PBEsol gives polar orthorhombic (Pca21) HfO2 with La on 12.5% of the cation sites and compensating vacancies on 3.12% of the O sites, with the dopants filling adjacent cation planes in turn, normal to the polar phase's c axis (stress-free, Hf28La4O62 cell, uniform polarization reversal through the tetragonal structure) (remark: not checked against measurements; the polar phase is strongly distorted; the tetragonal structure is no minimum here, so the path may pass by others) an activation barrier for ferroelectric switching of 104.1 meV per formula unit, an energy of the switched state relative to the initial state, with the dopant sites unchanged of 88.3 meV per formula unit and a P<sub>s</sub> along c (ΔP/2) of 40.0 μC/cm2.
transition-state theory with Eckart tunneling on PW6B95-D3(BJ)//ωB97X-D3(BJ) gives the gas-phase OA reaction Rh(C<sub>2</sub>H<sub>4</sub>)<sub>2</sub>(acac) + GeH<sub>4</sub> ⟶ RhH(C<sub>2</sub>H<sub>4</sub>)<sub>2</sub>(GeH<sub>3</sub>)(acac) (acac: acetylacetonate) (remark: the same calculation in ωB97M-V missed its lab check on rates; may be far slower at low pressure) a log10 k at 100 °C (high-pressure limit, k in cm³ molecule⁻¹ s⁻¹) of -19.6, a log10 k at 200 °C (high-pressure limit, k in cm³ molecule⁻¹ s⁻¹) of -18.3, a log10 k at 300 °C (high-pressure limit, k in cm³ molecule⁻¹ s⁻¹) of -17.5 and a log10 k at 400 °C (high-pressure limit, k in cm³ molecule⁻¹ s⁻¹) of -16.9.
HSE06 ΔSCF on r²SCAN+rVV10 geometries predicts that a Ti atom (bonded to 4 Br, and to 3 O of the surface) of intact adsorbed TiBr4 on bare α-Al<sub>2</sub>O<sub>3</sub> (0001) substrate (adsorption density 0.73 nm⁻²) (remark: its lab check passed, but had no case like this; partly dissociated, with a bond stretched by over 18%; its calibration, in a metal, may not carry over; less sure, as electrons probably drifted into a level that the hole pulls down; less sure for a transition metal in a compound) has an E<sub>B</sub>(Ti 2p3/2) (adsorbate-free surface E<sub>vac</sub> = 0, calibrated to one experimental line) of 463.29 eV.
HSE06 on r²SCAN geometries predicts that an O atom (bonded to 1 Ga and 3 Zn; 2.62 Å from the defect) at an O vacancy holding one H (charge +1; as H on metal; the missing O was bonded to 1 Ga and 3 Zn; nearest metals Zn at 1.7 Å, Zn at 2.0 Å, Ga at 2.1 Å, Zn at 2.9 Å and Ga at 3.4 Å) in gallium zinc oxide (amorphous, 1 Ga per 1 Zn) (remark: such values missed their lab check; a learned potential made the glass; the sign means little, as η is near 1) has a ¹⁷O QCC (C_Q) of -2.30 MHz.
binary-encounter-Bethe (BEB) theory on G0W0 levels//ωB97X-D3(BJ) gives gaseous AlH(AsH3) (name: (arsine)hydridoaluminium) (remark: not checked against measurements) a total EI cross section (8 eV) of 0.224 Å², a total EI cross section (10 eV) of 1.21 Å², a total EI cross section (12 eV) of 2.37 Å², a total EI cross section (15 eV) of 4.15 Å², a total EI cross section (20 eV) of 6.82 Å² and a total EI cross section (30 eV) of 9.56 Å².
PBEsol ΔSCF on r²SCAN+rVV10 geometries predicts that a Cl atom (in Cl3Ti; bonded to Ti, and to Si of the surface; one of 2 alike) of reacted TiCl4 (split into Cl3Ti (on Ge and Si) and Cl (on Si)) on pristine Si<sub>0.5</sub>Ge<sub>0.5</sub>(100) with buckled dimers in a p(2×2) arrangement (adsorption density 0.82 nm⁻²) (remark: its lab check passed, but had no case like this; one random arrangement of the alloy; other products may be lower) has an E<sub>B</sub>(Cl 2p3/2) (adsorbate-free surface E<sub>vac</sub> = 0, calibrated to one experimental line) of 204.47 eV.
r²SCAN+rVV10 predicts that the ligand transfer F* + BBr3 → Br* + BFBr2, which hands Br to a top Ga atom (originally bonded to 5 F) on GaF<sub>3</sub>(01-12) slab at its fivefold-coordinated site (cell area 2.01 nm²) (remark: not checked against measurements) has an energy of the lowest-energy bound state located relative to the separated reactants of -2.42 eV and a ΔE from the most strongly bound state found to the isolated products of 1.41 eV.
RPBE//rev-vdW-DF2 gives CNH* → CN* + H* on η2-CuAl(001) (Al/Cu-terminated, axis convention b < c < a) a forward barrier E<sub>a</sub>,fwd, referenced to the adsorbed reactant of 0.62 eV.
r2SCAN predicts that the O<sub>i</sub>-Al<sub>Si</sub> complex in 4H-SiC (#186) (4H polytype, charge +1, Cs symmetry, local vibrational mode: the 3rd highest of 4, mainly a stretch of Si-O, in a phonon gap) (remark: its lab check passed, but had no case like this) has an isotopic shift in harmonic frequency when the defect's ¹⁶O is replaced by ¹⁸O of -6.1 1/cm and a ¹²C→¹³C isotope shift of the harmonic frequency for one C atom 1.97 Å from the defect's Al of -5.1 1/cm.
r2SCAN predicts that the Ga–O complex, with Ga substituting for Si and O sitting off-center in the Ni vacancy, in orthorhombic NiSi (#62) (MnP-type, 96-site supercell, pair separation 2.95 Å, lattice-site separation 2.26 Å, no common host neighbors, O coordinated by 3 Si) has a relaxation volume change ΔV<sub>rel</sub> on pairing of -0.1 Å^3, a greatest distance moved by a host atom of 0.31 angstrom, a QTAIM atomic charge q(Ga) of 0.44 e, a closest Ga-Ni contact of 2.42 angstrom, an off-center displacement of Ga of 0.17 angstrom and a QTAIM atomic charge q(O) of -1.73 e.
r²SCAN ΔSCF on r²SCAN+rVV10 geometries predicts that a C atom (bonded to 2 H, N and C; one of 4 alike) of intact adsorbed SiH2(NEt2)2 on bare monoclinic ZrO2(-111) (coverage 0.75 per nm²) (remark: its lab check passed, but had no case like this) has an E<sub>B</sub>(C 1s) (adsorbate-free surface E<sub>vac</sub> = 0, calibrated to one experimental line) of 290.54 eV.
PBEsol with a finer k-mesh on r²SCAN+rVV10 geometries gives a metal–ferroelectric–metal stack (P4mm PbZr<sub>0.5</sub>Ti<sub>0.5</sub>O<sub>3</sub> (001) film, CoAl (001) electrodes with Co termination, short-circuited) (17 cation planes thick, ending in PbO, ordered alloy, CsCl-type CoAl strained to fit the film, abrupt single-domain model) (remark: the same calculation in HSE06 missed its lab check; sensitive to spin) a conduction-band offset from the electrode Fermi level (P away from the interface) of 1.07 eV, an electron Schottky barrier height with polarization pointing toward the interface of 0.34 eV, a hole Schottky barrier height with polarization pointing away from the interface of 1.33 eV and a φ<sub>Bp</sub> at the interface where P points from the film into the electrode of 2.06 eV.
r²SCAN+rVV10 gives the band of the bend of CH bonded to two C and Ru (mixed with the C-C stretch of CH bonded to two C and Ru; the 2nd highest in wavenumber of 5 such; 2 modes per cell) at the reacting site after the step Si-H* + Ru(EtCp)(dmpd) → Si-Ru(EtCp)* + Hdmpd (dmpd = 2,4-dimethylpentadienyl) on Si(100)-(2×1):H with one H bonded to each Si of every dimer (simulation cell of 1.2 nm²) (remark: the product may have lower forms) a harmonic vibrational frequency (intensity-weighted average) of 1219 1/cm.
rev-vdW-DF2 predicts that atomic N on the Si/Ti-terminated C54-TiSi2(131) surface (axes a < b < c, the most weakly bound atom of an adsorbed layer of 5.4 N atoms/nm² (4 per cell), with the others left on the surface, most stable site) has a height of N relative to the top atomic plane of the clean surface of 0.90 angstrom, a N–Si nearest-neighbour distance of 1.72 angstrom, a N–Ti nearest-neighbour distance of 1.95 angstrom, a distance d_N–N to the nearest neighbouring N of the overlayer of 3.06 angstrom and an AIM atomic charge q_N of -1.65 e.
PBEsol gives the band of the skeletal bend at CH bonded to two C and Ru (mixed with the antisymmetric Ru-C stretch of CH bonded to two C and Ru; the lower in wavenumber of 2 such; 2 modes per cell) at the reacting site after the step RuCp2 → Ru(C5H5)* + C5H5* on clean Rh(111) (simulation cell of 1.0 nm²) (remark: not checked against measurements; the product may have lower forms) an infrared intensity I<sub>⊥</sub> (per cell, field perpendicular to the surface plane) of 0.0 km/mol.
r2SCAN gives ZrC (Fm-3m) (in tension along [111], other stresses relaxed) (remark: past the first instability in r2SCAN) a dilatation at 32.5% applied strain in tension of 22.1 %, a dilatation at 35% applied strain in tension of 23.5 %, a dilatation at 37.5% applied strain in tension of 24.8 % and a dilatation at 40% applied strain in tension of 25.3 %.